Relaxed structures from a DFT study of an adlayer of CO on Si/Ti-terminated Ti5Si3(0001)

They can include metastable forms and reference structures, such as a clean host or a free molecule. Learned potentials proposed many of the starting structures, and made any amorphous part.

A slab (C21O21Si36Ti54, net moment 1.1 μB), relaxed in rev-vdW-DF2 with the first 48 atoms held:
132
Lattice="12.894 0 0 -6.447 11.1665 0 0 0 25" pbc="T T F"
Si 6.447 0.807 6
Si 2.525 1.458 6
Si 10.369 1.458 6
Ti 0 1.858 6
Ti 4.838 2.793 6
Ti 8.056 2.793 6
Si 0 4.529 6
Si 3.922 5.18 6
Si 8.972 5.18 6
Ti 6.447 5.58 6
Ti -1.609 6.515 6
Ti 1.609 6.515 6
Si 6.447 8.251 6
Si -2.525 8.902 6
Si 2.525 8.902 6
Ti 0 9.303 6
Ti -4.838 10.237 6
Ti 4.838 10.237 6
Ti 4.298 0 7.276
Ti 8.596 0 7.276
Ti -2.149 3.722 7.276
Ti 2.149 3.722 7.276
Ti -4.298 7.444 7.276
Ti 4.298 7.444 7.276
Ti 1.609 0.929 8.552
Ti 11.285 0.929 8.552
Ti 6.447 1.864 8.552
Si 3.922 2.264 8.552
Si 8.972 2.264 8.552
Si 0 2.915 8.552
Ti 4.838 4.651 8.552
Ti 8.056 4.651 8.552
Ti 0 5.586 8.552
Si -2.525 5.987 8.552
Si 2.525 5.987 8.552
Si 6.447 6.637 8.552
Ti -1.609 8.373 8.552
Ti 1.609 8.373 8.552
Ti 6.447 9.308 8.552
Si -3.922 9.709 8.552
Si 3.922 9.709 8.552
Si 0 10.36 8.552
Ti 4.298 0 9.829
Ti 8.596 0 9.829
Ti -2.149 3.722 9.829
Ti 2.149 3.722 9.829
Ti -4.298 7.444 9.829
Ti 4.298 7.444 9.829
Si 2.582 1.497 11.036
Si 6.433 0.734 11.128
Si 10.287 1.498 11.066
Ti -0.019 1.778 11.118
Ti 4.912 2.847 11.116
Ti 7.987 2.847 11.084
Si 0.02 4.412 11.132
Si 9.05 5.229 11.13
Ti 6.448 5.495 11.126
Ti -1.567 6.542 11.142
Ti 1.566 6.539 11.138
Si 6.445 8.165 11.068
Si 2.604 8.947 11.09
Si -2.62 8.982 11.118
Ti -0.002 9.251 11.114
Ti -4.914 10.28 11.12
Ti 4.888 10.262 11.122
Si 3.841 5.213 11.167
C 6.443 3.726 12.204
Ti 8.604 0.004 12.41
Ti 10.731 3.697 12.414
C -0.012 7.446 12.45
Ti -4.306 7.47 12.426
Ti 4.311 7.451 12.411
C 12.883 0 12.454
Ti 4.251 0.146 12.463
Ti 2.241 3.599 12.494
Si 0.005 3.015 13.448
Si -0.006 10.541 13.425
Si 9.026 2.216 13.482
Si -2.69 5.904 13.48
Si 2.665 5.879 13.468
Si 6.45 6.732 13.482
Si -3.857 9.687 13.464
Si 3.828 9.658 13.486
Ti 11.197 0.975 13.596
Ti 6.467 2.042 13.573
Ti -0.004 5.523 13.609
Ti -1.687 8.441 13.6
Ti 1.652 8.404 13.603
Ti 6.423 9.234 13.599
Ti 1.654 0.974 13.656
Ti 7.941 4.528 13.742
Ti 4.985 4.633 13.765
O 12.865 0.003 13.981
Si 3.909 2.134 14.028
O -0.027 7.455 13.999
O 6.401 3.671 14.745
C -1.679 9.922 14.99
C 9.961 0.254 15.05
C 1.405 2.381 15.129
C -1.319 4.942 15.079
C 7.644 8.668 15.133
C 2.749 7.664 15.172
C 8.768 3.363 15.317
C 5.518 6.003 15.289
C 5.395 9.238 15.418
C 1.099 9.303 15.424
C 2.035 0.172 15.546
C 6.78 1.288 15.536
C 11.576 1.824 15.459
C 3.836 4.554 15.479
C 0.842 5.56 15.531
C 8.257 5.562 15.524
C -2.15 7.687 15.501
C 4.141 2.003 15.882
O -1.765 10.521 15.996
O 9.422 0.038 16.066
O -1.764 4.652 16.122
O 1.371 2.925 16.169
O 3.189 7.455 16.227
O -4.807 8.403 16.177
O 8.993 2.965 16.384
O 5.686 6.439 16.355
O 5.092 9.326 16.525
O 0.827 9.476 16.528
O 6.932 1.05 16.644
O -1.184 2.051 16.576
O 3.411 4.625 16.552
O 1.002 5.747 16.65
O 8.44 5.875 16.612
O -2.171 7.439 16.62
O -4.416 11.073 16.665
O 4.266 1.967 17.02

A slab (C21O21Si36Ti54, net moment 1 μB), relaxed in rev-vdW-DF2 with the first 48 atoms held:
132
Lattice="12.894 0 0 -6.447 11.1665 0 0 0 25" pbc="T T F"
Si 6.447 0.807 6
Si 2.525 1.458 6
Si 10.369 1.458 6
Ti 0 1.858 6
Ti 4.838 2.793 6
Ti 8.056 2.793 6
Si 0 4.529 6
Si 3.922 5.18 6
Si 8.972 5.18 6
Ti 6.447 5.58 6
Ti -1.609 6.515 6
Ti 1.609 6.515 6
Si 6.447 8.251 6
Si -2.525 8.902 6
Si 2.525 8.902 6
Ti 0 9.303 6
Ti -4.838 10.237 6
Ti 4.838 10.237 6
Ti 4.298 0 7.276
Ti 8.596 0 7.276
Ti -2.149 3.722 7.276
Ti 2.149 3.722 7.276
Ti -4.298 7.444 7.276
Ti 4.298 7.444 7.276
Ti 1.609 0.929 8.552
Ti 11.285 0.929 8.552
Ti 6.447 1.864 8.552
Si 3.922 2.264 8.552
Si 8.972 2.264 8.552
Si 0 2.915 8.552
Ti 4.838 4.651 8.552
Ti 8.056 4.651 8.552
Ti 0 5.586 8.552
Si -2.525 5.987 8.552
Si 2.525 5.987 8.552
Si 6.447 6.637 8.552
Ti -1.609 8.373 8.552
Ti 1.609 8.373 8.552
Ti 6.447 9.308 8.552
Si -3.922 9.709 8.552
Si 3.922 9.709 8.552
Si 0 10.36 8.552
Ti 4.298 0 9.829
Ti 8.596 0 9.829
Ti -2.149 3.722 9.829
Ti 2.149 3.722 9.829
Ti -4.298 7.444 9.829
Ti 4.298 7.444 9.829
Si 6.454 0.758 11.053
Si 2.617 1.522 11.103
Si 10.262 1.492 11.115
Ti -0.015 1.784 11.129
Ti 7.973 2.847 11.137
Ti 4.92 2.855 11.134
Si -0.006 4.421 11.112
Si 3.859 5.222 11.1
Si 9.038 5.224 11.13
Ti 6.456 5.482 11.115
Ti -1.573 6.544 11.101
Ti 1.582 6.523 11.142
Si 6.457 8.161 11.066
Si 2.612 8.946 11.107
Si -2.604 8.966 11.132
Ti 0.009 9.27 11.102
Ti -4.919 10.294 11.055
Ti 4.902 10.26 11.123
C 6.449 3.72 12.266
C -0.009 7.442 12.306
Ti 4.406 0.037 12.429
Ti 2.158 3.744 12.421
Ti 10.712 3.717 12.427
Ti 4.347 7.436 12.424
Ti -4.286 7.484 12.437
Ti 2.051 11.122 12.457
C 6.43 11.156 12.461
Si -3.857 9.906 13.268
Si -0.019 3.054 13.441
Si 3.832 9.653 13.441
Si 3.828 2.223 13.494
Si 9.047 2.171 13.503
Si -2.679 5.894 13.539
Si 2.661 5.919 13.529
Si 6.458 6.677 13.48
Ti 11.206 0.931 13.641
Ti 1.612 1.072 13.628
Ti 0.027 5.615 13.597
Ti 1.622 8.341 13.608
Ti 6.544 9.198 13.568
O -0.271 7.627 13.702
Si -0.058 10.425 13.718
Ti 6.396 2.001 13.751
Ti 7.948 4.513 13.765
Ti 4.995 4.602 13.753
O 6.447 11.128 13.987
Ti -2.09 8.407 14.287
C -4.437 8.499 14.424
O 6.45 3.699 14.811
C 2.973 7.825 15.031
C -1.117 4.871 15.122
C 1.31 2.341 15.219
C 3.923 10.915 15.177
C 7.395 1.113 15.337
C 2.184 0.163 15.408
C 5.127 1.728 15.396
C 8.826 3.49 15.381
C 3.839 4.203 15.432
C 1.044 5.727 15.403
C 5.437 5.822 15.401
C 11.437 1.745 15.535
C 8.234 5.664 15.491
O -3.855 8.291 15.532
C 1.135 9.073 15.504
C 6.218 8.952 15.64
C -1.68 9.807 15.749
O 3.54 7.689 16.045
C -1.616 7.443 16.128
O -1.518 4.516 16.157
O 1.214 2.841 16.265
O 3.638 10.558 16.254
O 7.769 0.767 16.375
O 4.678 1.686 16.459
O 9.07 3.148 16.458
O 3.426 4.111 16.501
O 1.358 5.806 16.514
O 5.634 6.168 16.485
O -4.183 10.957 16.493
O 8.383 6.038 16.567
O 1.052 9.271 16.637
O 11.543 1.918 16.664
O 6.184 8.909 16.779
O -1.481 10.32 16.763
O -1.513 7.098 17.211

A slab (C21O21Si36Ti54, net moment 1 μB), relaxed in rev-vdW-DF2 with the first 48 atoms held:
132
Lattice="12.894 0 0 -6.447 11.1665 0 0 0 25" pbc="T T F"
Si 6.447 0.807 6
Si 2.525 1.458 6
Si 10.369 1.458 6
Ti 0 1.858 6
Ti 4.838 2.793 6
Ti 8.056 2.793 6
Si 0 4.529 6
Si 3.922 5.18 6
Si 8.972 5.18 6
Ti 6.447 5.58 6
Ti -1.609 6.515 6
Ti 1.609 6.515 6
Si 6.447 8.251 6
Si -2.525 8.902 6
Si 2.525 8.902 6
Ti 0 9.303 6
Ti -4.838 10.237 6
Ti 4.838 10.237 6
Ti 4.298 0 7.276
Ti 8.596 0 7.276
Ti -2.149 3.722 7.276
Ti 2.149 3.722 7.276
Ti -4.298 7.444 7.276
Ti 4.298 7.444 7.276
Ti 1.609 0.929 8.552
Ti 11.285 0.929 8.552
Ti 6.447 1.864 8.552
Si 3.922 2.264 8.552
Si 8.972 2.264 8.552
Si 0 2.915 8.552
Ti 4.838 4.651 8.552
Ti 8.056 4.651 8.552
Ti 0 5.586 8.552
Si -2.525 5.987 8.552
Si 2.525 5.987 8.552
Si 6.447 6.637 8.552
Ti -1.609 8.373 8.552
Ti 1.609 8.373 8.552
Ti 6.447 9.308 8.552
Si -3.922 9.709 8.552
Si 3.922 9.709 8.552
Si 0 10.36 8.552
Ti 4.298 0 9.829
Ti 8.596 0 9.829
Ti -2.149 3.722 9.829
Ti 2.149 3.722 9.829
Ti -4.298 7.444 9.829
Ti 4.298 7.444 9.829
Si 6.453 0.759 11.051
Si 2.618 1.523 11.102
Si 10.262 1.492 11.114
Ti -0.014 1.785 11.125
Ti 7.972 2.847 11.139
Ti 4.923 2.858 11.133
Si -0.005 4.421 11.114
Si 3.859 5.223 11.099
Si 9.039 5.223 11.13
Ti 6.456 5.483 11.116
Ti -1.572 6.543 11.101
Ti 1.582 6.524 11.144
Si 6.457 8.162 11.065
Si 2.612 8.948 11.11
Si -2.603 8.965 11.133
Ti 0.009 9.271 11.102
Ti -4.917 10.294 11.057
Ti 4.902 10.261 11.12
C 6.45 3.722 12.27
C -0.009 7.443 12.306
Ti 4.407 0.036 12.428
Ti 2.16 3.748 12.423
Ti 10.712 3.716 12.426
Ti 4.347 7.437 12.423
Ti -4.286 7.483 12.435
Ti 2.045 11.121 12.46
C 6.43 11.157 12.457
Si -3.857 9.903 13.275
Si -0.019 3.055 13.439
Si 3.833 9.655 13.441
Si 3.832 2.226 13.487
Si 9.045 2.169 13.497
Si -2.678 5.892 13.538
Si 2.661 5.922 13.534
Si 6.461 6.679 13.473
Ti 11.208 0.934 13.638
Ti 1.617 1.073 13.622
Ti 0.027 5.619 13.599
Ti 1.622 8.342 13.612
Ti 6.539 9.203 13.565
O -0.274 7.632 13.7
Si -0.062 10.424 13.727
Ti 6.391 2.005 13.757
Ti 7.954 4.51 13.772
Ti 5 4.609 13.759
O 6.449 11.133 13.981
Ti -2.097 8.4 14.293
C -4.45 8.493 14.426
O 6.454 3.702 14.817
C 2.968 7.84 15.045
C -1.105 4.868 15.131
C 1.371 2.363 15.2
C 3.885 10.961 15.172
C 2.165 0.154 15.407
C 7.348 1.123 15.373
C 5.086 1.735 15.377
C 8.854 3.458 15.36
C 1.047 5.739 15.404
C 5.474 5.868 15.37
C 11.502 1.743 15.531
C 3.877 4.255 15.475
C 8.268 5.631 15.518
O -3.876 8.267 15.533
C 1.117 9.079 15.503
C 6.189 8.998 15.64
C -1.705 9.806 15.754
C -1.619 7.442 16.134
O 3.532 7.705 16.061
O 1.297 2.877 16.241
O -1.502 4.511 16.166
O 3.575 10.612 16.244
O 7.699 0.784 16.42
O 4.623 1.69 16.435
O 9.118 3.104 16.431
O 5.679 6.236 16.448
O 1.36 5.822 16.515
O -4.221 10.947 16.492
O 3.485 4.187 16.552
O 8.436 5.982 16.598
O 1.027 9.277 16.636
O 11.643 1.907 16.657
O 6.137 8.995 16.779
O -1.513 10.326 16.766
O -1.511 7.098 17.217

A slab (C21O21Si36Ti54, net moment 1.1 μB), relaxed in rev-vdW-DF2 with the first 48 atoms held:
132
Lattice="12.894 0 0 -6.447 11.1665 0 0 0 25" pbc="T T F"
Si 6.447 0.807 6
Si 2.525 1.458 6
Si 10.369 1.458 6
Ti 0 1.858 6
Ti 4.838 2.793 6
Ti 8.056 2.793 6
Si 0 4.529 6
Si 3.922 5.18 6
Si 8.972 5.18 6
Ti 6.447 5.58 6
Ti -1.609 6.515 6
Ti 1.609 6.515 6
Si 6.447 8.251 6
Si -2.525 8.902 6
Si 2.525 8.902 6
Ti 0 9.303 6
Ti -4.838 10.237 6
Ti 4.838 10.237 6
Ti 4.298 0 7.276
Ti 8.596 0 7.276
Ti -2.149 3.722 7.276
Ti 2.149 3.722 7.276
Ti -4.298 7.444 7.276
Ti 4.298 7.444 7.276
Ti 1.609 0.929 8.552
Ti 11.285 0.929 8.552
Ti 6.447 1.864 8.552
Si 3.922 2.264 8.552
Si 8.972 2.264 8.552
Si 0 2.915 8.552
Ti 4.838 4.651 8.552
Ti 8.056 4.651 8.552
Ti 0 5.586 8.552
Si -2.525 5.987 8.552
Si 2.525 5.987 8.552
Si 6.447 6.637 8.552
Ti -1.609 8.373 8.552
Ti 1.609 8.373 8.552
Ti 6.447 9.308 8.552
Si -3.922 9.709 8.552
Si 3.922 9.709 8.552
Si 0 10.36 8.552
Ti 4.298 0 9.829
Ti 8.596 0 9.829
Ti -2.149 3.722 9.829
Ti 2.149 3.722 9.829
Ti -4.298 7.444 9.829
Ti 4.298 7.444 9.829
Si 6.457 0.732 11.091
Si 2.594 1.496 11.092
Si 10.294 1.5 11.112
Ti -0.006 1.775 11.118
Ti 4.905 2.837 11.133
Si 0.015 4.443 11.137
Si 3.841 5.222 11.14
Si 9.038 5.234 11.116
Ti 6.447 5.506 11.136
Ti -1.536 6.557 11.15
Si 6.441 8.176 11.091
Si -2.611 8.932 11.144
Si 2.599 8.959 11.133
Ti -4.907 10.282 11.085
Ti 4.909 10.285 11.148
Ti 7.99 2.843 11.151
Ti 1.542 6.558 11.16
Ti -0.002 9.229 11.155
C 6.459 3.719 12.258
C 0.009 7.455 12.266
C -6.424 11.139 12.265
Ti 8.583 0.022 12.43
Ti 10.719 3.746 12.371
Ti 4.297 7.474 12.403
Ti -2.117 11.159 12.373
Ti 2.148 3.677 12.527
Ti 8.558 7.451 12.505
Si 3.851 2.13 13.384
Si -0.083 3.118 13.428
Si 6.381 6.752 13.398
Si -3.716 9.654 13.409
Si 9.143 2.185 13.502
Si -2.668 5.902 13.502
Si 2.697 5.909 13.492
Si 3.751 9.654 13.495
Si 0.015 10.536 13.531
Ti 11.451 0.912 13.725
Ti 6.433 2.006 13.747
Ti -0.053 5.769 13.741
Ti 1.522 8.279 13.74
Ti -1.421 8.356 13.747
Ti 1.509 0.701 13.763
Ti 7.966 4.525 13.761
Ti 4.99 4.591 13.756
Ti 6.316 9.475 13.763
C 1.932 2.837 14.321
C 7.961 8.066 14.296
O 6.464 3.714 14.796
O 0.009 7.455 14.806
O 6.456 11.148 14.81
C 4.955 1.617 15.183
C 5.383 6.016 15.234
C -0.983 2.205 15.305
C 8.991 3.519 15.293
C -1.396 5.367 15.3
C 2.551 7.333 15.297
C -1.144 9.731 15.301
C 10.353 0.508 15.421
O 1.799 2.283 15.411
O 7.556 8.463 15.393
C 0.872 5.093 15.5
C -2.476 7.914 15.507
C 5.196 9.176 15.54
C 1.601 9.411 15.477
C -4.164 10.991 15.548
C 7.221 1.393 15.583
C 4.024 4.194 15.576
C 8.101 5.604 15.551
O 4.455 1.463 16.226
O 5.507 6.5 16.285
O -0.802 2.613 16.373
O 9.356 3.211 16.352
O -1.804 5.22 16.377
O 2.898 7.045 16.366
O -1.093 10.178 16.372
O 9.966 0.425 16.501
O 1.141 4.808 16.576
O 8.179 5.954 16.638
O -2.86 7.837 16.584
O 4.802 9.113 16.613
O 1.65 9.764 16.569
O -3.95 10.629 16.61
O 7.405 1.193 16.695
O 3.705 4.101 16.67

A slab (C21O21Si36Ti54, net moment 1 μB), relaxed in rev-vdW-DF2 with the first 48 atoms held:
132
Lattice="12.894 0 0 -6.447 11.1665 0 0 0 25" pbc="T T F"
Si 6.447 0.807 6
Si 2.525 1.458 6
Si 10.369 1.458 6
Ti 0 1.858 6
Ti 4.838 2.793 6
Ti 8.056 2.793 6
Si 0 4.529 6
Si 3.922 5.18 6
Si 8.972 5.18 6
Ti 6.447 5.58 6
Ti -1.609 6.515 6
Ti 1.609 6.515 6
Si 6.447 8.251 6
Si -2.525 8.902 6
Si 2.525 8.902 6
Ti 0 9.303 6
Ti -4.838 10.237 6
Ti 4.838 10.237 6
Ti 4.298 0 7.276
Ti 8.596 0 7.276
Ti -2.149 3.722 7.276
Ti 2.149 3.722 7.276
Ti -4.298 7.444 7.276
Ti 4.298 7.444 7.276
Ti 1.609 0.929 8.552
Ti 11.285 0.929 8.552
Ti 6.447 1.864 8.552
Si 3.922 2.264 8.552
Si 8.972 2.264 8.552
Si 0 2.915 8.552
Ti 4.838 4.651 8.552
Ti 8.056 4.651 8.552
Ti 0 5.586 8.552
Si -2.525 5.987 8.552
Si 2.525 5.987 8.552
Si 6.447 6.637 8.552
Ti -1.609 8.373 8.552
Ti 1.609 8.373 8.552
Ti 6.447 9.308 8.552
Si -3.922 9.709 8.552
Si 3.922 9.709 8.552
Si 0 10.36 8.552
Ti 4.298 0 9.829
Ti 8.596 0 9.829
Ti -2.149 3.722 9.829
Ti 2.149 3.722 9.829
Ti -4.298 7.444 9.829
Ti 4.298 7.444 9.829
Si 6.459 0.732 11.085
Si 2.593 1.511 11.131
Si 10.293 1.498 11.114
Ti 4.911 2.829 11.102
Si 0.007 4.438 11.142
Si 3.856 5.223 11.096
Si 9.049 5.226 11.138
Ti 6.46 5.506 11.115
Ti 1.541 6.55 11.137
Si 6.449 8.17 11.104
Si -2.605 8.926 11.115
Si 2.6 8.953 11.135
Ti -0.002 9.223 11.147
Ti -4.905 10.287 11.093
Ti 4.901 10.277 11.137
Ti -0.001 1.775 11.169
Ti 7.987 2.842 11.168
Ti -1.536 6.553 11.159
C 6.426 3.74 12.262
C 0.001 7.446 12.262
Ti -2.11 11.141 12.346
C 6.429 11.129 12.263
Ti 8.577 0.018 12.429
Ti 10.743 3.714 12.396
Ti 4.322 7.46 12.415
Ti 2.183 3.733 12.523
Ti 8.579 7.467 12.504
Si 3.778 2.072 13.415
Si 2.668 5.984 13.39
Si 6.419 6.756 13.399
Si -3.713 9.681 13.423
Si 9.118 2.182 13.517
Si -0.018 3.085 13.498
Si -2.668 5.883 13.492
Si 3.738 9.644 13.492
Si 0.003 10.542 13.518
Ti 1.474 0.75 13.739
Ti 11.407 0.885 13.736
Ti 6.37 2.016 13.728
Ti 1.5 8.292 13.741
Ti -1.42 8.353 13.747
Ti 6.314 9.475 13.75
Ti 7.962 4.531 13.758
Ti 5.057 4.637 13.767
Ti -0.042 5.735 13.762
C 2.995 3.942 14.327
C 7.999 8.088 14.3
O 6.439 3.716 14.807
O -0.006 7.454 14.802
O 6.425 11.118 14.807
C 2.577 7.26 15.197
C 5.007 1.744 15.296
C -1.133 2.226 15.3
C 8.918 3.507 15.32
C -1.423 5.363 15.298
C -1.113 9.768 15.267
C -4.036 10.914 15.321
C 7.264 1.286 15.446
O 3.523 4.092 15.425
O 7.584 8.459 15.4
C 10.385 0.376 15.461
C 1.618 1.882 15.499
C 8.136 5.639 15.509
C -2.437 7.937 15.54
C 5.217 9.022 15.507
C 0.834 5.106 15.56
C 5.334 5.737 15.58
C 1.606 9.302 15.564
O 2.951 6.922 16.249
O -1.06 10.237 16.331
O 4.547 1.676 16.357
O -1.036 2.653 16.375
O 9.228 3.195 16.394
O -1.855 5.221 16.367
O -3.753 10.569 16.389
O 7.528 1.01 16.529
O 10.05 0.238 16.552
O 1.735 2.261 16.573
O 1.105 4.873 16.647
O 8.236 6.016 16.587
O -2.789 7.874 16.627
O 4.84 8.861 16.576
O 5.492 6.097 16.652
O 1.668 9.572 16.676

A slab (C22O22Si36Ti54, net moment 1 μB), relaxed in rev-vdW-DF2 with the first 48 atoms held:
134
Lattice="12.894 0 0 -6.447 11.1665 0 0 0 25" pbc="T T F"
Si 6.447 0.807 6
Si 2.525 1.458 6
Si 10.369 1.458 6
Ti 0 1.858 6
Ti 4.838 2.793 6
Ti 8.056 2.793 6
Si 0 4.529 6
Si 3.922 5.18 6
Si 8.972 5.18 6
Ti 6.447 5.58 6
Ti -1.609 6.515 6
Ti 1.609 6.515 6
Si 6.447 8.251 6
Si -2.525 8.902 6
Si 2.525 8.902 6
Ti 0 9.303 6
Ti -4.838 10.237 6
Ti 4.838 10.237 6
Ti 4.298 0 7.276
Ti 8.596 0 7.276
Ti -2.149 3.722 7.276
Ti 2.149 3.722 7.276
Ti -4.298 7.444 7.276
Ti 4.298 7.444 7.276
Ti 1.609 0.929 8.552
Ti 11.285 0.929 8.552
Ti 6.447 1.864 8.552
Si 3.922 2.264 8.552
Si 8.972 2.264 8.552
Si 0 2.915 8.552
Ti 4.838 4.651 8.552
Ti 8.056 4.651 8.552
Ti 0 5.586 8.552
Si -2.525 5.987 8.552
Si 2.525 5.987 8.552
Si 6.447 6.637 8.552
Ti -1.609 8.373 8.552
Ti 1.609 8.373 8.552
Ti 6.447 9.308 8.552
Si -3.922 9.709 8.552
Si 3.922 9.709 8.552
Si 0 10.36 8.552
Ti 4.298 0 9.829
Ti 8.596 0 9.829
Ti -2.149 3.722 9.829
Ti 2.149 3.722 9.829
Ti -4.298 7.444 9.829
Ti 4.298 7.444 9.829
Si 0.002 4.511 10.931
Si 2.579 1.497 11.007
Ti 0.028 1.791 11.01
Ti 7.989 2.837 11.027
Ti -1.569 6.568 11.045
Ti 1.554 6.568 11.027
Ti -0.004 9.295 11.043
Ti -4.829 10.233 10.981
Ti 4.834 10.227 10.993
Si 10.383 1.49 11.102
Si 9.084 5.215 11.14
Si 6.453 8.196 11.129
Si -2.54 8.932 11.11
Si 6.442 0.752 11.173
Ti 4.844 2.814 11.179
Si 3.794 5.196 11.165
Ti 6.441 5.525 11.158
Si 2.557 8.941 11.209
C 6.415 3.696 12.399
Ti -4.203 7.441 12.447
Ti 4.278 0.014 12.457
Ti -1.814 3.74 12.52
Ti 4.286 7.386 12.465
Ti 8.654 0.095 12.576
Ti 1.852 3.694 12.556
Si 1.555 0.757 13.157
Si 9.141 2.398 13.211
Si 2.38 5.987 13.421
Si 6.501 6.811 13.435
Si 3.927 9.645 13.42
Si 0.097 10.273 13.443
Ti 11.549 1.044 13.538
Si 3.569 2.201 13.516
Si -3.953 9.715 13.532
Ti 7.99 4.682 13.626
Si -2.526 5.961 13.576
Ti 6.469 9.496 13.569
Ti 4.811 4.701 13.659
Ti -1.69 8.481 13.734
O 6.41 3.362 13.801
C -0.569 3.019 13.943
Ti 1.637 8.353 14.039
C 9.543 0.605 14.248
Ti 5.849 1.452 14.443
Ti -0.185 5.137 14.447
C 1.782 4.129 14.486
C -1.539 10.623 14.456
O -0.298 2.201 14.924
C 4.953 6.379 14.865
C -0.795 7.153 14.944
C 8.951 3.519 15.052
C 7.241 8.508 15.131
O 10.322 0.86 15.202
C 5.761 10.15 15.267
C 7.616 5.373 15.549
C 2.052 7.055 15.549
C 2.845 9.144 15.485
O 4.846 0.043 15.605
C -2.434 8.436 15.634
C 7.434 0.806 15.737
O 1.432 4.186 15.665
C 4.286 4.421 15.656
C 0.582 9.036 15.66
O 4.873 7.071 15.825
Ti 0.553 0.671 15.854
O -0.476 6.561 15.993
O 9.315 3.115 16.093
O 7.586 8.085 16.161
C -1.126 4.391 16.283
C 5.754 2.34 16.392
O 5.558 10.452 16.443
C 2.326 1.621 16.544
O 3.275 9.447 16.517
O 2.237 6.551 16.577
O 8.054 0.549 16.665
O 7.427 5.493 16.677
O 0.177 9.341 16.701
O 4.013 4.513 16.768
O -2.653 8.328 16.759
C -4.734 10.584 17.206
O 3.126 2.022 17.261
O -1.371 4.185 17.373
O 5.923 2.61 17.488
C -0.056 1.414 17.728
O -4.247 10.123 18.129
O -0.334 1.684 18.803

A slab (C22O22Si36Ti54, net moment 1.1 μB), relaxed in rev-vdW-DF2 with the first 48 atoms held:
134
Lattice="12.894 0 0 -6.447 11.1665 0 0 0 25" pbc="T T F"
Si 6.447 0.807 6
Si 2.525 1.458 6
Si 10.369 1.458 6
Ti 0 1.858 6
Ti 4.838 2.793 6
Ti 8.056 2.793 6
Si 0 4.529 6
Si 3.922 5.18 6
Si 8.972 5.18 6
Ti 6.447 5.58 6
Ti -1.609 6.515 6
Ti 1.609 6.515 6
Si 6.447 8.251 6
Si -2.525 8.902 6
Si 2.525 8.902 6
Ti 0 9.303 6
Ti -4.838 10.237 6
Ti 4.838 10.237 6
Ti 4.298 0 7.276
Ti 8.596 0 7.276
Ti -2.149 3.722 7.276
Ti 2.149 3.722 7.276
Ti -4.298 7.444 7.276
Ti 4.298 7.444 7.276
Ti 1.609 0.929 8.552
Ti 11.285 0.929 8.552
Ti 6.447 1.864 8.552
Si 3.922 2.264 8.552
Si 8.972 2.264 8.552
Si 0 2.915 8.552
Ti 4.838 4.651 8.552
Ti 8.056 4.651 8.552
Ti 0 5.586 8.552
Si -2.525 5.987 8.552
Si 2.525 5.987 8.552
Si 6.447 6.637 8.552
Ti -1.609 8.373 8.552
Ti 1.609 8.373 8.552
Ti 6.447 9.308 8.552
Si -3.922 9.709 8.552
Si 3.922 9.709 8.552
Si 0 10.36 8.552
Ti 4.298 0 9.829
Ti 8.596 0 9.829
Ti -2.149 3.722 9.829
Ti 2.149 3.722 9.829
Ti -4.298 7.444 9.829
Ti 4.298 7.444 9.829
Ti 0.051 1.735 10.913
Ti 6.46 5.591 11.029
Ti -4.849 10.272 11.048
Ti 4.87 10.256 11.041
Si 2.591 1.482 11.111
Si 10.374 1.456 11.062
Ti 4.886 2.776 11.063
Ti 8.042 2.796 11.061
Si -0.036 4.39 11.122
Si 3.935 5.189 11.053
Si 9.001 5.224 11.125
Ti -1.544 6.531 11.118
Si 6.44 8.244 11.064
Si -2.591 8.925 11.133
Ti 0.011 9.202 11.128
Si 6.475 0.736 11.165
Ti 1.584 6.488 11.23
Si 2.615 8.947 11.164
Ti 4.304 0.022 12.441
Ti 2.198 3.739 12.428
Ti 8.706 0.149 12.514
Ti 10.643 3.613 12.475
C 0.036 7.284 12.53
Ti 4.353 7.387 12.515
Ti 8.45 7.485 12.51
Si 0.016 2.676 13.155
Ti 4.972 4.572 13.447
Ti 7.865 4.665 13.445
Si -2.746 5.921 13.428
Si 3.927 9.72 13.449
Si 0.051 10.476 13.441
Si 3.92 2.257 13.526
Ti 6.482 9.348 13.534
Si -3.872 9.793 13.51
Ti -1.605 8.376 13.632
Ti 1.68 8.432 13.624
Ti 6.413 1.863 13.674
Si 2.647 5.847 13.726
Ti -0.238 5.292 13.761
Ti 11.278 0.902 13.864
Si 8.935 2.346 13.956
Si 6.331 6.682 13.973
O 0.057 7.268 14.023
Ti 1.662 1.041 14.191
C 1.277 3.615 14.189
C -1.578 3.14 14.264
C 3.22 7.892 14.847
C 7.846 8.483 14.759
C 6.744 3.827 15.08
C -1.271 9.792 15.103
C 7.266 0.943 15.233
C 8.66 5.27 15.212
C 5.19 1.737 15.306
O 11.353 2.56 15.397
O 1.053 4.253 15.361
C 4.296 4.607 15.402
C 10.405 0.001 15.497
C 1.754 5.62 15.467
C 5.961 9.409 15.515
C -2.133 7.763 15.587
C 1.372 8.995 15.621
C -4.102 10.928 15.647
C 0.277 0.844 15.73
C -1.11 5.199 15.716
O 3.858 7.679 15.823
O -4.594 8.048 15.776
C 2.237 2.037 15.882
C 9.309 2.567 15.881
C 6.218 6.606 15.905
O -1.235 10.274 16.166
O 7.542 0.53 16.287
O 6.697 3.726 16.258
O 8.925 5.488 16.324
O 4.824 1.676 16.406
O 4.042 4.578 16.526
O 1.579 6.189 16.489
O 3.565 10.796 16.515
O -3.84 10.404 16.646
O -2.118 7.618 16.723
O 5.872 9.326 16.663
O -0.102 0.814 16.829
O -1.387 4.979 16.798
O 1.239 9.053 16.754
O 2.366 2.483 16.931
O 9.184 2.665 17.011
O 6.184 6.359 17.016
